Simulation summary

When a surface Ru atom (bonded to 6 Al and 4 Ru, and to S of the adsorbate; 0.2 Å above the adsorbate-free surface's top heavy atom; one of 2 alike) beside reacted SF4 (split into FS (on Ru), F (on Al) and 2 × F (on Al and Ru)) on bare RuAl(110) (coverage 1.00 per nm²) is calculated with r²SCAN ΔSCF on r²SCAN+rVV10 geometries (remark: its lab check passed, but had no case like this; other products may be lower), the Ru 3d5/2 relative binding energy (substrate line set to zero) is 0.42 eV, the initial-state component of the Ru 3d5/2 binding energy shift with respect to the substrate line is 0.48 eV and the final-state term of ΔE_B(Ru 3d5/2) relative to the substrate peak is -0.06 eV.